Computed values

[vdW-DF-C09] ZrSeTe [Cm] (remark: doubtful: it includes the strain energy of another functional's geometry): total energy with respect to the P21/m-ordered phase = -5.346 meV per atom
[DFT-PBEsol] CdSnSTe [R3m]: total energy with respect to the P21/m-ordered phase = 0.692 meV per atom